{"compound": "the gas-phase dissociative ionization e⁻ + SiCl2(OiPr) → SiCl(OiPr) + Cl⁺ + 2 e⁻", "method": "ωB97M-V//ωB97X-D3(BJ)", "remark": "not checked against measurements", "thermochemical threshold at 0 K [eV]": 15.55}
{"compound": "gas-phase dissociative ionization e⁻ + TiMeCl → TiMe⁺ + Cl + 2 e⁻", "method": "ωB97M-V//ωB97X-D3(BJ)", "remark": "not checked against measurements", "thermochemical threshold at 0 K [eV]": 11.24}
{"compound": "gas-phase dissociative ionization e⁻ + SnF4(py) → SnF4 + pyridine⁺ + 2 e⁻", "system": "py: pyridine", "method": "ωB97M-V//ωB97X-D3(BJ)", "remark": "not checked against measurements", "thermochemical threshold at 0 K [eV]": 10.42}
{"compound": "gas-phase dissociative ionization e⁻ + TaMeCl → TaCl + CH3⁺ + 2 e⁻", "method": "CCSD(T)//ωB97X-D3(BJ)", "remark": "not checked against measurements; includes a large, rough spin-orbit shift; a ground state's spin is unsure", "thermochemical threshold at 0 K [eV]": 12.68}
{"compound": "gas-phase dissociative electron attachment e⁻ + ZrCpCl → ZrCp⁻ + Cl", "method": "B2GP-PLYP-D3(BJ)//ωB97X-D3(BJ)", "remark": "not checked against measurements", "thermochemical threshold at 0 K [eV]": 5.07}
{"compound": "the gas-phase dissociative ionization e⁻ + GaBr2I → GaBr2 + I⁺ + 2 e⁻", "method": "B2GP-PLYP-D3(BJ)//ωB97X-D3(BJ)", "remark": "not checked against measurements", "thermochemical threshold at 0 K [eV]": 13.15}
{"compound": "reaction GeH2Cl(g) + e⁻ → GeH2⁻(g) + Cl(g)", "method": "B2GP-PLYP-D3(BJ)//ωB97X-D3(BJ)", "remark": "not checked against measurements", "thermochemical threshold at 0 K [eV]": 2.00}
{"compound": "the gas-phase dissociative ionization e⁻ + CH2SiH3 → SiH3CH + H⁺ + 2 e⁻", "system": "parent molecule: silylmethyl radical", "method": "B2GP-PLYP-D3(BJ)//ωB97X-D3(BJ)", "remark": "not checked against measurements", "thermochemical threshold at 0 K [eV]": 17.94}